NiCoPt₆Ge₄Si₄ (space group Cm)
functional: PBEsol
near-Fermi-level density of states (DOS, window half-width ≈ 0.4 eV): 0.296 states/eV per atom

ordered Hf₀.₂₅Ti₀.₇₅O₂ (space group C222), vanadium incorporated on the Ti sublattice (site 2 of 2), 1/9 substitution
functional: LDA
lattice constant a: 5.357 Å
unit-cell parameter b: 9.723 Å
unit cell dimension c: 5.365 Å
mean distance between the dopant and its 6 nearest neighbours: 1.909 Å
atomic volume change ΔΩ/Ω_0: -0.514 %

romarchite (stannous oxide), nanosheet, 1 ML
functional: rev-vdW-DF2
cleaving energy: 0.41 J m-2

β-cobalt metal(1 1 1) slab, 8.0 Å thick film
functional: PW91
work function φ: 5.08 eV
observed: Co (fcc, Fm-3m): work function 5 eV

diarsenic trisulfide (space group P2₁/c), nanosheet, 1 ML
functional: PBE+D3(BJ)
ΔE_f: -0.10 eV atom⁻¹

Zr₂CN(0 1 0) slab (space group C2/m), 4.9 Å thick film
functional: PBE
specific surface energy: 3.07 J m-2

ordered CoGe₀.₄Si₀.₆(1 0 0) slab (space group C2/m), 6.0 Å thick film
functional: PBEsol
specific surface energy: 0.82 J m-2

ordered Si₀.₅Ge₀.₁Sn₀.₄ (space group Cm)
functional: vdW-DF-C09
ΔE_f: 0.12 eV atom⁻¹

TiZrHf₂Si₈ (space group Pm), As incorporated on the Si sublattice (As_Si) (site 6 of 8), 1/16 substitution
functional: MACE-MPA-0 (machine-learned potential)
substitution energy: 0.14 eV

W3Mo4 (space group C2/m)
functional: PBEsol
lattice constant a: 18.04 Å
unit-cell parameter b: 4.436 Å
unit cell dimension c: 2.727 Å
mass per unit volume: 14.30 g/cm³
mean nearest-neighbour (NN) spacing: 2.716 Å
interaxial angle β in the conventional cell: 95.78 degrees

FePt2Ni (space group Pmmm), (110) surface, 8.6 Å film
functional: optB88-vdW
near-Fermi-level density of states (DOS, window half-width ≈ 0.2 eV): 1.080 states/eV per atom
near-E_F spin polarization: -50.35 %
largest atomic spin magnetic moment: 3.168 Bohr magnetons

Pt₂GeCO₂ (space group Pc)
functional: PBEsol
shortest nearest-neighbor distance: 1.304 Å

ordered HfS₁.₅Se₀.₅, nanosheet
functional: HSE06
computed VBM–CBM gap: 1.82 eV

ZnN2H4Se (space group P21), In substituting for Zn, 1 in 4
functional: r2SCAN
substitution energy: 1.65 eV

Al₃GaPAs₃ (space group R3m), neutral missing As atom (v_As) (site 2 of 3), calculated in a cell of 32 atoms
functional: r2SCAN
total spin moment per cell: 0.920 Bohr magnetons
largest atomic spin magnetic moment: 0.065 Bohr magnetons

SiGe₃N₄O₂ (space group P1), neutral Si-on-Ge antisite defect (Si_Ge) (site 1 of 3), 30-atom supercell, referenced to the pure elements
functional: PBE
remark: doubtful: it includes the strain energy of another functional's geometry
defect formation enthalpy ΔH_f: -2.75 eV